Calculations on orthorhombic Y₂HfIr₂In₃ (space group Amm2) with r²SCAN yield an imaginary part of the interband dielectric function at 0.5 eV of 101, an imaginary part of the interband dielectric function at 0.75 eV of 61, an imaginary part of the interband dielectric function at 1 eV of 42, an imaginary part of the interband dielectric function at 1.25 eV of 36, an imaginary part of the interband dielectric function at 1.5 eV of 26 and an imaginary part of the interband dielectric function at 2 eV of 20. Calculations on orthorhombic ZrPt₄In (space group Cmcm) with r²SCAN yield an imaginary part of the interband dielectric function at 0.5 eV of 35, an imaginary part of the interband dielectric function at 0.75 eV of 29, an imaginary part of the interband dielectric function at 1 eV of 25, an imaginary part of the interband dielectric function at 1.25 eV of 27, an imaginary part of the interband dielectric function at 1.5 eV of 27 and an imaginary part of the interband dielectric function at 2 eV of 24. With r²SCAN, we obtain for monoclinic NbIn (space group P2₁/m) an imaginary part of the interband dielectric function at 0.5 eV of 52, an imaginary part of the interband dielectric function at 0.75 eV of 40, an imaginary part of the interband dielectric function at 1 eV of 27, an imaginary part of the interband dielectric function at 1.25 eV of 29, an imaginary part of the interband dielectric function at 1.5 eV of 24 and an imaginary part of the interband dielectric function at 2 eV of 24. With r²SCAN, we obtain for tetragonal RuBiAsO (space group P4/nmm) an imaginary part of the interband dielectric function at 3 eV of 9.4 and an imaginary part of the interband dielectric function at 5 eV of 14. Calculations on TiNb2 (space group I4/mmm) with r²SCAN yield an imaginary part of the interband dielectric function at 3 eV of 16 and an imaginary part of the interband dielectric function at 5 eV of 15. Calculations on Y2MgPd5Zn2 (space group P4/mbm) with r²SCAN yield an imaginary part of the interband dielectric function at 0.5 eV of 71, an imaginary part of the interband dielectric function at 0.75 eV of 53, an imaginary part of the interband dielectric function at 1 eV of 40, an imaginary part of the interband dielectric function at 1.25 eV of 31, an imaginary part of the interband dielectric function at 1.5 eV of 24 and an imaginary part of the interband dielectric function at 2 eV of 13. Calculations on tetragonal CaCuIn₃ (space group I4mm) with r²SCAN yield an imaginary part of the interband dielectric function at 3 eV of 14 and an imaginary part of the interband dielectric function at 5 eV of 4.3. With r²SCAN, we obtain for monoclinic Y₆P₅ (space group C2/m) an imaginary part of the interband dielectric function at 0.5 eV of 18, an imaginary part of the interband dielectric function at 0.75 eV of 13, an imaginary part of the interband dielectric function at 1 eV of 10, an imaginary part of the interband dielectric function at 1.25 eV of 6.0, an imaginary part of the interband dielectric function at 1.5 eV of 4.1 and an imaginary part of the interband dielectric function at 2 eV of 8.0. Calculations on orthorhombic Sc₃Pd₂Si₃ (space group Cmcm) with r²SCAN yield an imaginary part of the interband dielectric function at 3 eV of 11 and an imaginary part of the interband dielectric function at 5 eV of 9.3. With r²SCAN, we obtain for monoclinic Ba₂Zn₄Ga (space group P2₁/m) an imaginary part of the interband dielectric function at 3 eV of 11 and an imaginary part of the interband dielectric function at 5 eV of 4.1. With r²SCAN, we obtain for orthorhombic NiSnAs (space group Pmn2₁) an imaginary part of the interband dielectric function at 3 eV of 23 and an imaginary part of the interband dielectric function at 5 eV of 7.1. Calculations on trigonal YbCd(OH)₂Br₂ (space group P3m1) with r²SCAN+rVV10 yield an imaginary part of the interband dielectric function at 3 eV of 0.91 and an imaginary part of the interband dielectric function at 5 eV of 1.0. Calculations on Mg3RhZn8 (space group R3m) with r²SCAN yield an imaginary part of the interband dielectric function at 0.5 eV of 49, an imaginary part of the interband dielectric function at 0.75 eV of 47, an imaginary part of the interband dielectric function at 1 eV of 50, an imaginary part of the interband dielectric function at 1.25 eV of 40, an imaginary part of the interband dielectric function at 1.5 eV of 42 and an imaginary part of the interband dielectric function at 2 eV of 38. With r²SCAN+rVV10, we obtain for BaScAu2Sb2 (space group P-3m1) an imaginary part of the interband dielectric function at 3 eV of 10 and an imaginary part of the interband dielectric function at 5 eV of 7.8. Calculations on orthorhombic Nb₃V₂Mo₃ (space group Immm) with r²SCAN yield an imaginary part of the interband dielectric function at 0.5 eV of 103, an imaginary part of the interband dielectric function at 0.75 eV of 65, an imaginary part of the interband dielectric function at 1 eV of 50, an imaginary part of the interband dielectric function at 1.25 eV of 39, an imaginary part of the interband dielectric function at 1.5 eV of 33 and an imaginary part of the interband dielectric function at 2 eV of 27. Calculations on tetragonal Ag₂ZnSn (space group P4/mmm) with r²SCAN yield an imaginary part of the interband dielectric function at 0.5 eV of 93, an imaginary part of the interband dielectric function at 0.75 eV of 43, an imaginary part of the interband dielectric function at 1 eV of 42, an imaginary part of the interband dielectric function at 1.25 eV of 30, an imaginary part of the interband dielectric function at 1.5 eV of 25 and an imaginary part of the interband dielectric function at 2 eV of 16. Calculations on tetragonal TaV₂Pt (space group P4₂/mmc) with r²SCAN yield an imaginary part of the interband dielectric function at 0.5 eV of 110, an imaginary part of the interband dielectric function at 0.75 eV of 72, an imaginary part of the interband dielectric function at 1 eV of 52, an imaginary part of the interband dielectric function at 1.25 eV of 49, an imaginary part of the interband dielectric function at 1.5 eV of 44 and an imaginary part of the interband dielectric function at 2 eV of 33. With r²SCAN, we obtain for hexagonal ScCo₃Ge₂ (space group P6/mmm) an imaginary part of the interband dielectric function at 3 eV of 12 and an imaginary part of the interband dielectric function at 5 eV of 9.4. Calculations on tetragonal La₂IrCu (space group P4/mmm) with r²SCAN yield an imaginary part of the interband dielectric function at 3 eV of 12 and an imaginary part of the interband dielectric function at 5 eV of 10. With r²SCAN, we obtain for Sc2MoIr5B2 (space group P4/mbm) an imaginary part of the interband dielectric function at 0.5 eV of 27, an imaginary part of the interband dielectric function at 0.75 eV of 29, an imaginary part of the interband dielectric function at 1 eV of 23, an imaginary part of the interband dielectric function at 1.25 eV of 20, an imaginary part of the interband dielectric function at 1.5 eV of 18 and an imaginary part of the interband dielectric function at 2 eV of 27. Calculations on orthorhombic Fe₃Si (space group Immm) with r²SCAN yield an imaginary part of the interband dielectric function at 0.5 eV of 52, an imaginary part of the interband dielectric function at 0.75 eV of 33, an imaginary part of the interband dielectric function at 1 eV of 28, an imaginary part of the interband dielectric function at 1.25 eV of 24, an imaginary part of the interband dielectric function at 1.5 eV of 22 and an imaginary part of the interband dielectric function at 2 eV of 19. Calculations on monoclinic Sr₂BiPdO₆ (space group P2₁/c) with r²SCAN yield an imaginary part of the interband dielectric function at 3 eV of 5.8 and an imaginary part of the interband dielectric function at 5 eV of 2.2. Calculations on monoclinic Ba₂Sn₂Sb₂As (space group C2/m) with r²SCAN+rVV10 yield an imaginary part of the interband dielectric function at 3 eV of 17 and an imaginary part of the interband dielectric function at 5 eV of 6.9. Calculations on hexagonal Mg₃AgAu₅ (space group P6₃/mcm) with r²SCAN yield an imaginary part of the interband dielectric function at 0.5 eV of 83, an imaginary part of the interband dielectric function at 0.75 eV of 73, an imaginary part of the interband dielectric function at 1 eV of 45, an imaginary part of the interband dielectric function at 1.25 eV of 26, an imaginary part of the interband dielectric function at 1.5 eV of 17 and an imaginary part of the interband dielectric function at 2 eV of 8.5. Calculations on tetragonal Rh₄Zn₂GaSn (space group P4/mmm) with r²SCAN yield an imaginary part of the interband dielectric function at 3 eV of 12 and an imaginary part of the interband dielectric function at 5 eV of 4.1. Calculations on orthorhombic MgRuPtSn (space group Pmmm) with r²SCAN yield an imaginary part of the interband dielectric function at 3 eV of 16 and an imaginary part of the interband dielectric function at 5 eV of 8.5. With r²SCAN+rVV10, we obtain for rhombohedral Y₈CP₃Te₄ (space group R3̄m) an imaginary part of the interband dielectric function at 3 eV of 7.2 and an imaginary part of the interband dielectric function at 5 eV of 9.8. With r²SCAN, we obtain for LaHfGe3 (space group P63/mmc) an imaginary part of the interband dielectric function at 0.5 eV of 38, an imaginary part of the interband dielectric function at 0.75 eV of 23, an imaginary part of the interband dielectric function at 1 eV of 25, an imaginary part of the interband dielectric function at 1.25 eV of 37, an imaginary part of the interband dielectric function at 1.5 eV of 27 and an imaginary part of the interband dielectric function at 2 eV of 23. Calculations on BaSr3Ag (space group Pm-3m) with r²SCAN yield an imaginary part of the interband dielectric function at 3 eV of 3.8 and an imaginary part of the interband dielectric function at 5 eV of 1.6. With r²SCAN, we obtain for tetragonal Ca₂Au₅Sn (space group I4mm) an imaginary part of the interband dielectric function at 0.5 eV of 68, an imaginary part of the interband dielectric function at 0.75 eV of 42, an imaginary part of the interband dielectric function at 1 eV of 33, an imaginary part of the interband dielectric function at 1.25 eV of 25, an imaginary part of the interband dielectric function at 1.5 eV of 22 and an imaginary part of the interband dielectric function at 2 eV of 15. Calculations on tetragonal Hf₃Pt₁₂Au (space group P4/mmm) with r²SCAN yield an imaginary part of the interband dielectric function at 3 eV of 19 and an imaginary part of the interband dielectric function at 5 eV of 9.7. With r²SCAN, we obtain for trigonal ZrTiSnC (space group P3̄m1) an imaginary part of the interband dielectric function at 3 eV of 15 and an imaginary part of the interband dielectric function at 5 eV of 13.